DFT results

With GGA-PBEsol, we obtain for the (10-10) facet of Ta<sub>2</sub>Nb (P-3m1) (8.0 Å thick film) an absorbed-to-incident intensity ratio I<sub>abs</sub>/I<sub>0</sub> at 589 nm (free-standing film) of 17.91 % and an absorbed-to-incident intensity ratio I<sub>abs</sub>/I<sub>0</sub> at 193 nm (free-standing film) of 11.52 %.
Calculations on the (001) facet of L-Mg<sub>2</sub>NF (10.0 Å thick film) with GGA-PBEsol yield an absorbed-to-incident intensity ratio I<sub>abs</sub>/I<sub>0</sub> at 589 nm (free-standing film) of 0.056 % and an absorbed-to-incident intensity ratio I<sub>abs</sub>/I<sub>0</sub> at 193 nm (free-standing film) of 12.91 %.
Calculations on a 2D form of HgPH<sub>3</sub> (P2<sub>1</sub>/m) (3-layer slab) with HISS+SOC yield an absorbed-to-incident intensity ratio I<sub>abs</sub>/I<sub>0</sub> at 589 nm (free-standing film) of 0.000 % and an absorbed-to-incident intensity ratio I<sub>abs</sub>/I<sub>0</sub> at 193 nm (free-standing film) of 12.97 %.
With rVV10, we obtain for a 2D form of ScTaO<sub>4</sub> (P2/m) (3-layer slab) an absorbed-to-incident intensity ratio I<sub>abs</sub>/I<sub>0</sub> at 589 nm (free-standing film) of 0.000 % and an absorbed-to-incident intensity ratio I<sub>abs</sub>/I<sub>0</sub> at 193 nm (free-standing film) of 17.01 %.
With r2SCAN+D3(BJ), we obtain for a 2D form of SnPtS<sub>2</sub>Se<sub>2</sub> (C2/m) (2-layer slab) an absorbed-to-incident intensity ratio I<sub>abs</sub>/I<sub>0</sub> at 589 nm (free-standing film) of 10.65 % and an absorbed-to-incident intensity ratio I<sub>abs</sub>/I<sub>0</sub> at 193 nm (free-standing film) of 23.01 %.
With r²SCAN, we obtain for the (100) facet of PbSnO<sub>3</sub> (C2/m) (6.3 Å thick film) an absorbed-to-incident intensity ratio I<sub>abs</sub>/I<sub>0</sub> at 589 nm (free-standing film) of 0.000 % and an absorbed-to-incident intensity ratio I<sub>abs</sub>/I<sub>0</sub> at 193 nm (free-standing film) of 9.830 %.
With GW (G0W0@r2SCAN), we obtain for the (001) facet of NaCl-type KBr (19.7 Å thick film) (remark: doubtful) an absorbed-to-incident intensity ratio I<sub>abs</sub>/I<sub>0</sub> at 589 nm (free-standing film) of 0.000 % and an absorbed-to-incident intensity ratio I<sub>abs</sub>/I<sub>0</sub> at 193 nm (free-standing film) of 0.000 %.
With r2SCAN+D3(BJ), we obtain for a 2D form of WMoS<sub>2</sub>Te<sub>2</sub> (Pm) (1 monolayer) an absorbed-to-incident intensity ratio I<sub>abs</sub>/I<sub>0</sub> at 589 nm (free-standing film) of 12.03 % and an absorbed-to-incident intensity ratio I<sub>abs</sub>/I<sub>0</sub> at 193 nm (free-standing film) of 13.99 %.
Calculations on the (001) surface of CdO (Fm-3m) (7.1 Å film) with r²SCAN yield an absorbed-to-incident intensity ratio I<sub>abs</sub>/I<sub>0</sub> at 589 nm (free-standing film) of 2.674 % and an absorbed-to-incident intensity ratio I<sub>abs</sub>/I<sub>0</sub> at 193 nm (free-standing film) of 13.67 %.
Calculations on a (100) surface slab of Rb<sub>2</sub>AuCuTe<sub>2</sub> (≈8-Å-thick layer with the outermost Rb substituted by K, indices in the ordered crystal's lattice basis) with GGA-PBEsol (remark: doubtful) yield an absorbed-to-incident intensity ratio I<sub>abs</sub>/I<sub>0</sub> at 589 nm (free-standing film) of 2.022 %.
Calculations on the (11-20) facet of ScAgSn (P-6m2) (9.3 Å thick film) with r²SCAN yield an absorbed-to-incident intensity ratio I<sub>abs</sub>/I<sub>0</sub> at 589 nm (free-standing film) of 17.19 % and an absorbed-to-incident intensity ratio I<sub>abs</sub>/I<sub>0</sub> at 193 nm (free-standing film) of 10.43 %.
With r²SCAN, we obtain for the (010) facet of Zn<sub>2</sub>HfO<sub>4</sub> (Pbam) (4.8 Å thick film) an absorbed-to-incident intensity ratio I<sub>abs</sub>/I<sub>0</sub> at 589 nm (free-standing film) of 0.000 % and an absorbed-to-incident intensity ratio I<sub>abs</sub>/I<sub>0</sub> at 193 nm (free-standing film) of 7.635 %.
With r2SCAN+rVV10, we obtain for a 2D form of WReS<sub>2</sub>Se<sub>2</sub> (Cm) (1 monolayer) an absorbed-to-incident intensity ratio I<sub>abs</sub>/I<sub>0</sub> at 589 nm (free-standing film) of 4.644 % and an absorbed-to-incident intensity ratio I<sub>abs</sub>/I<sub>0</sub> at 193 nm (free-standing film) of 14.97 %.